Calculated properties

With r2SCAN, we obtain for N1 O1 Sc2 in #166 a density ρ of 4.46 g/cm³, an energy above the lowest-energy combination of other phases of -8 meV/atom, a cohesive energy (E_coh) of 6.69 eV per atom and a total density of states (TDOS) at EF of 0.27 per eV per atom.

Calculations on Ba3 O4 Zn1 in #160 with r2SCAN yield a density ρ of 5.58 g/cm³, an energy above the lowest-energy combination of other phases of 100 meV/atom and a cohesive energy (E_coh) of 4.80 eV per atom.

With PBEsol, we obtain for Tb2PbC in P63/mmc a density ρ of 9.87 g/cm³ and a total density of states (TDOS) at EF of 0.52 per eV per atom.

Calculations on Nb1 Rb1 S2 in #160 with r²SCAN+rVV10 yield a density ρ of 4.82 g/cm³, an energy above the lowest-energy combination of other phases of 27 meV/atom and a cohesive energy (E_coh) of 4.82 eV per atom.

Calculations on B3 Dy3 Li2 O10 in #1 with r2SCAN yield a density ρ of 5.55 g/cm³ and an energy above the lowest-energy combination of other phases of 67 meV/atom.

In experiments on Na1 Sb1 Te2 (cubic, Fm-3m), the density is 5.24 g/cm³ (X-ray density, metastable, quenched). With r2SCAN, we obtain for Na1 Sb1 Te2 in #15 a density ρ of 4.97 g/cm³, an energy above the lowest-energy combination of other phases of -30 meV/atom and a cohesive energy (E_coh) of 2.58 eV per atom.

With r2SCAN, we obtain for Ag1 Li1 Sn2 Te3 in #160 a density ρ of 6.03 g/cm³, an energy above the lowest-energy combination of other phases of 27 meV/atom and a cohesive energy (E_coh) of 2.94 eV per atom.

In experiments on KCaF3 (Pnma), the density is 2.67 g/cm³ (single crystal, laser host, lightly Yb-doped). With r2SCAN, we obtain for KCaF3 fluoroperovskite in #221 a density ρ of 2.63 g/cm³, an energy above the lowest-energy combination of other phases of 30 meV/atom and a cohesive energy (E_coh) of 4.80 eV per atom.

Calculations on Na1 Sb1 Sr1 in #62 with r²SCAN+rVV10 yield a density ρ of 4.07 g/cm³, an energy above the lowest-energy combination of other phases of 7 meV/atom and a cohesive energy (E_coh) of 2.98 eV per atom.

With r²SCAN+rVV10, we obtain for La1 Na1 Se2 in #166 a density ρ of 4.74 g/cm³, an energy above the lowest-energy combination of other phases of -44 meV/atom and a cohesive energy (E_coh) of 4.70 eV per atom.

Calculations on Sc2 Sn1 Zn1 in #225 with r2SCAN yield a density ρ of 5.58 g/cm³, an energy above the lowest-energy combination of other phases of 135 meV/atom, a cohesive energy (E_coh) of 3.68 eV per atom and a total density of states (TDOS) at EF of 0.32 per eV per atom.

Calculations on Li3Ge4Br11 in C2 with r²SCAN+D4 yield a density ρ of 3.91 g/cm³.

With r2SCAN, we obtain for B2 Be1 Li1 N3 in #8 a density ρ of 1.99 g/cm³ and a cohesive energy (E_coh) of 5.79 eV per atom.

With r²SCAN+rVV10, we obtain for Y2Re2I in R-3m a density ρ of 8.61 g/cm³, an energy above the lowest-energy combination of other phases of 43 meV/atom, a cohesive energy (E_coh) of 5.76 eV per atom and a total density of states (TDOS) at EF of 0.33 per eV per atom.

Calculations on Al2 Lu1 Si2 in #164 with r2SCAN yield a density ρ of 4.93 g/cm³, an energy above the lowest-energy combination of other phases of 24 meV/atom, a cohesive energy (E_coh) of 4.52 eV per atom and a total density of states (TDOS) at EF of 0.27 per eV per atom.

Experiment gives Ba2 I1 P1 (R-3m) a density of 4.48 g/cm³ (anti-α-NaFeO2 type). With r²SCAN+rVV10, we obtain for Ba2 I1 P1 in #166 a density ρ of 4.50 g/cm³, an energy above the lowest-energy combination of other phases of -84 meV/atom and a cohesive energy (E_coh) of 4.07 eV per atom.

Calculations on KCuH2 in I-42d with r2SCAN yield a density ρ of 3.26 g/cm³ and a cohesive energy (E_coh) of 2.50 eV per atom.

Experiment gives CuGaO2 (R-3m) a density of 6.034 g/cm³ (X-ray). With r2SCAN, we obtain for delafossite CuGaO2 in R-3m a density ρ of 6.30 g/cm³, an energy above the lowest-energy combination of other phases of -12 meV/atom and a cohesive energy (E_coh) of 4.61 eV per atom.

Calculations on Mg1 Pd4 Pt1 Se1 in #123 with PBEsol yield a density ρ of 10.99 g/cm³ and a total density of states (TDOS) at EF of 0.33 per eV per atom.

Experimentally, F3 Sb1 (orthorhombic, Ama2) has a density of 4.379 g/cm³ (294 K). Calculations on F3 Sb1 in #44 with r²SCAN+D3 yield a density ρ of 4.70 g/cm³.

Calculations on Zr6OsIn2 in P-62m with r2SCAN yield a density ρ of 8.06 g/cm³, an energy above the lowest-energy combination of other phases of 36 meV/atom, a cohesive energy (E_coh) of 5.58 eV per atom and a total density of states (TDOS) at EF of 1.07 per eV per atom.

Calculations on F6 Na1 Rb2 Sb1 in #225 with r2SCAN yield a density ρ of 4.08 g/cm³, an energy above the lowest-energy combination of other phases of 73 meV/atom and a cohesive energy (E_coh) of 3.82 eV per atom.

With r2SCAN, we obtain for B6 Ni2 Th1 in #71 a density ρ of 8.18 g/cm³, a cohesive energy (E_coh) of 6.22 eV per atom and a total density of states (TDOS) at EF of 0.246 per eV per atom.

With r²SCAN+rVV10, we obtain for As3 Ge2 Li1 in #36 a density ρ of 4.57 g/cm³, an energy above the lowest-energy combination of other phases of 41 meV/atom and a cohesive energy (E_coh) of 3.34 eV per atom.